## orthorhombic Ti3Sn, applied [100]–[010] shear of +3.38%
r2SCAN+SOC results
mean density of states in a window of roughly ±0.2 eV centred on EF: 0.933 states/eV per atom

## trigonal Mn2FePt9 (#164)
r2SCAN+rVV10 results
formation energy from the elements: -0.45 eV/atom

## cubic CoFe2Si (#225)
r2SCAN results
mean density of states in a window of roughly ±0.2 eV centred on EF: 0.694 states/eV per atom
average Fermi velocity: 4.331 10⁵ m/s
spin polarisation in the vicinity of the Fermi level: -52.27 %
maximum site-projected spin moment: 2.342 μ_B

## MnFe4Al3 (P4/mmm), +2% uniaxial strain along [001]
PBEsol results
length of lattice vector a: 2.786 Å
c: 11.62 Å
ρ: 6.616 g/cc
mean nearest-neighbor separation: 2.426 Å
d_min(Fe–first shell): 2.388 Å
longest Fe–neighbour distance in the first coordination sphere: 2.996 Å